HSE06 on r2SCAN geometries gives an O atom (bonded to 2 In, 1 Ga and 1 Zn; 3.41 Å from the defect) at an O vacancy holding one H (charge -1; as H on metal; the missing O was bonded to 1 Ga and 3 Zn; nearest metals Zn at 2.0 Å, Ga at 2.0 Å, In at 2.1 Å, Zn at 2.8 Å and Ga at 2.9 Å) in a-InGaZnO4 (cooling rate 3 K/ps) (remark: such values missed their lab check; a learned potential made the glass; metals trap two of the electrons, and in HSE06 such forms are almost never as stable as charge +1) a quadrupole coupling C_Q of ¹⁷O of 2.04 MHz.